First-principles data

Within HISS, orthorhombic Hf2 Ir1 O8 W1 (#35) is found to have a computed band gap E_g of 0.00 eV.

Within r²SCAN, tetragonal Er1 Ge2 Mn2 (100) (#139) (3.9 Å thick layer) is found to have a computed band gap E_g of 0.00 eV.

In experiments on MgTiO3 (R-3), the band gap is 3.7 eV (298 K). Within HSE06, orthorhombic perovskite MgTiO3 (Pnma) is found to have a computed band gap E_g of 4.04 eV.

Within HSE06, the (110) surface of Ni3Bi2Te2 (C2/m) (11.3 Å film) is found to have a computed band gap E_g of 0.00 eV.

Experiment gives bulk BeO (P63mc) a band gap of 10.6 eV. zinc-blende BeO (110) (5.4 Å thick layer) was studied in HSE06, where its computed band gap E_g equals 7.23 eV.

Within vdW-DF-cx, the (11-20) surface of La4N2O (R-3m) (3.6 Å film) is found to have a computed band gap E_g of 0.00 eV.

The (11-20) surface of BeCd2ZnS4 (R3m) (3.8 Å film) was studied in r²SCAN, where its computed band gap E_g equals 3.08 eV.

Within HSE06, a (001) film of ScHfNi (about 8 Å thick (on the ordered crystal's own axes), with Ti for the outermost Sc) is found to have a computed band gap E_g of 0.00 eV.

monoclinic ordered AgAlS0.5Se1.5 (#5) was studied in HSEsol, where its computed band gap E_g equals 2.40 eV.

In experiments on bulk Mg3N2 (anti-bixbyite, Ia-3), the band gap is 2.8 eV. anti-B-sesquioxide-type Mg3N2 (001) (10.6 Å thick layer) was studied in LDA, where its computed band gap E_g equals 0.00 eV.

orthorhombic As1 Rh1 Zr1 (#62) was studied in OFR2, where its computed band gap E_g equals 0.00 eV.

Within HSE06, orthorhombic Ir2 Rh1 (001) (#71) (4.0 Å thick layer) is found to have a computed band gap E_g of 0.00 eV.